First-principles data

| Crystal | Space group | System | Method | Remark | Result |
|---|---|---|---|---|---|
| TiNiGe | No. 62 | under uniaxial strain of +2% in the [010] direction | MACE-MPA-0 (machine-learned potential) | without LO-TO splitting | highest zone-center phonon frequency 278 cm-1 |
| MoRuAl | I4mm | - | WC | - | resistivity times mean free path, ρλ (in the basal plane) 11.79 10⁻¹⁶ Ω m²; resistivity times mean free path, ρλ (along c) 12.08 10⁻¹⁶ Ω m² |
| Hg₂Zn₂Se₃Te | No. 5 | - | WC | doubtful: it includes the strain energy of another functional's geometry | formation energy -0.4 eV/atom |
| Sc₂HfN₃ | No. 139 | - | RPA@r²SCAN | - | formation energy -2.0 eV/atom |
| Hf₂Zr₂CN₃ | No. 99 | - | HSE | - | volume 12 Å³/atom |
| SnGe₂C₅ | No. 160 | - | GFN1-xTB (tight binding) | without LO-TO splitting | highest zone-center phonon frequency 1081 cm-1 |
| Al₄PAs₃ | No. 160 | (0001) biaxial strain, ε∥ = +2%, ε⊥ = 0 | GGA-PBEsol | - | computed band gap 1.3 eV |
| GaAl₆As₇ | No. 160 | - | r²SCAN | - | lattice constant a 4.015 Å; lattice constant c 68.81 Å; density 3.922 g/cm³; mean distance to the nearest neighbour 2.457 Å |
| NaLi₃S₂ | No. 115 | - | HSEsol | - | computed band gap 4.3 eV |
| Th4N4Cl3F | Cm | - | r²SCAN | - | mean distance from F to its 10 nearest neighbours 3.241 Å; mean distance from Cl to its 10 nearest neighbours 3.457 Å |
| CdZn3S3Te | P3m1 | +1.5% uniaxial strain along [1-100] | PET-MAD-S 1.6 (machine-learned potential) | - | volume 23 Å³/atom |
| Co₆Zn₃Si₂Ge | No. 65 | - | HSE12 | - | computed band gap 0.0 eV |
| HfSiO4 | I41/amd | -3% biaxial strain in the (001) plane | OFR2 | - | energy relative to the unstrained cell 27.91 meV/atom; mean in-plane stress, positive in tension -14.55 GPa |
| SnSiO₄ | No. 173 | - | HSE | - | density 2.991 g/cm³; mean distance to the nearest neighbour 1.663 Å; lattice constant a 5.374 Å; lattice constant c 9.357 Å; mean distance from Si to its 4 nearest neighbours 1.617 Å; mean distance from Sn to its 4 nearest neighbours 1.916 Å |
| Sc₄SbTe₄ | No. 12 | - | r²SCAN | - | shortest distance from Te to its first shell of neighbours 2.902 Å; longest distance from Te to its first shell of neighbours 2.975 Å |
| stannite-type Cu₂CdSiTe₄ | - | (001) biaxial strain, ε = +1% | r²SCAN | without LO-TO splitting | highest zone-center phonon frequency 346 cm-1 |